MoSSe in C2/m, sheet, 1 layer by PBE+D3(BJ) -> hole mass (harmonic mean over directions) 0.627 m_e
alpha-MgH2 in P42/mnm, (100) surface, 20.1 Å film by r²SCAN+D3(BJ)-ATM -> ionization energy 6.38 eV
ZrO2 in P42/nmc, (100) surface, 5.4 Å film by PBE (remark: doubtful: it includes the strain energy of another functional's geometry) -> surface energy 1.54 J/m2; vs measured: ZrO2 (tetragonal, P42/nmc): mean surface energy 0.9 J/m² (nanostructure, surface enthalpy, nanocrystalline samples, area from XRD crystallite size, oxide melt solution calorimetry)
YLuV2O8 in I-4 by PET-OMat-S (machine-learned potential) -> volume 11.9 Å³/atom
Ce1 O1 P1 Ru1 in P4/nmm, (100) surface plane, 4.0 Å film by PBEsol (remark: doubtful) -> density of states within about 0.2 eV of the Fermi level 1.340 states/eV per atom
Bi3 P1 Pt2 in P2_1 by PBEsol -> volume 22.7 Å³/atom
Mo2Re in Fmmm by PET-OMat-S (machine-learned potential) -> lowest optical phonon at the zone centre (negative if imaginary) 95.73 cm⁻¹
Co1 Hf2 Mn1 in P4/mmm, (110) surface plane, 4.4 Å film by PBEsol (remark: doubtful) -> mean distance to the nearest neighbour 2.476 Å, distance between the film's outermost nuclei 2.293 Å, shortest distance between two atoms 2.475 Å
Bi1 Sb1 Te3, lead dopant on an antimony site in a sheet, under +3% of biaxial strain in its plane, 25% Pb by PBEsol (remark: doubtful: the moment doesn't fit the electron count, so bands are partly filled on this k-mesh) -> net spin moment of the cell 0.778 μB, largest spin moment on one atom 0.065 μB
low quartz (SiO2), (0001) surface plane, 16.4 Å film by SCAN -> electron affinity 4.28 eV; vs measured: SiO2 (amorphous): electron affinity 0.9 eV (300 K, approximate)
ilmenite-type LiNbO3, (10-11) surface plane, 13.0 Å film by PBE -> calculated band gap 3.70 eV; vs measured: bulk LiNbO3 (R3c): band gap 4.0 eV (approximate value)
HfSnWGeO8 in Imm2 by PBEsol -> volume 11.8 Å³/atom
Be1 Br2 in Ibam, chlorine dopant on a bromine site, 1 in 20 by PBE+D3(BJ) -> lattice constant a 5.503 Å, lattice constant b 10.43 Å, lattice constant c 5.500 Å, mean distance from the doped site to its 2 nearest neighbours 2.034 Å, change in volume per atom -0.728 %
Ge1 Pd1 Pt1 Si1 in Pmc2_1 by PET-MAD-S 1.6 (machine-learned potential) -> bulk modulus 148 GPa
Al4 Pd1 Zn1 in I422, tin dopant on a zinc site, 1 in 4 by PBE -> lattice constant a 6.254 Å, lattice constant c 5.170 Å, mean distance from the doped site to its 10 nearest neighbours 2.802 Å, change in volume per atom 3.518 %
Ge4 Mo1 Si4 Ti2 W1 in C2 by PBE (remark: doubtful: it includes the strain energy of another functional's geometry) -> energy of formation -0.29 eV/atom